alpha-cristobalite SiO₂ (101) surface, single silanol coverage 4.9 /nm², reaction O-Ni(acac)* + H2O → O-Ni(OH)* + Hacac (co-reactant's ligand exchange; following O-H* + Ni(acac)2 → O-Ni(acac)* + Hacac; the grafted Ni is bonded to one O and one OH of the surface), 1.63 nm² cell by RPBE//r2SCAN+rVV10 (remark: r2SCAN+rVV10 missed its lab check on barriers; the saddle may be that of another motion) → activation energy from the adsorbed state 1.72 eV, apparent barrier referenced to separated reactants 1.49 eV, energetic span of the reaction path, desorption included (largest rise from any state to a later one) 1.72 eV